Simulation summary

1. bixbyite-structure Y2O3(111) fluorinated to 3.1 F per nm², reaction Y* + F* + CH3OH(g) → Y(OCH3)* + HF(g) at a top Y atom (originally bonded to 3 O and 3 F), lateral cell area of 1.94 nm²: RPBE//r²SCAN+rVV10 (remark: not checked against measurements) ligand uptake energy (negative = exothermic) 0.74 eV
2. adsorbate-free Ru(0001), band of the symmetric stretch of H bonded to Ru and Si (mixed with the antisymmetric stretch of H bonded to Ru and Si; 2 modes per cell) at the reacting site before the step SiH2Cl* → SiH2* + Cl* (earlier: SiH2Cl2 dissociates at its bond to Cl), lateral cell size 1.0 nm²: DFT-PBEsol (remark: not checked against measurements; two H had left the Si atom beforehand, which the equation doesn't show) surface-normal component of the infrared intensity per cell 5.9 km/mol